Simulation summary

Formula & Symmetry & Case & measured & Functional & Result \\
\hline
GaAlSb2 & Cm & (010) surface, 5.5 Å film & - & PBE & surface energy per unit area 0.16 J m-2 \\
trigonal SbI3 & - & - & band gap 2.2 eV & HSE06@PBE & theoretical band gap 2.64 eV \\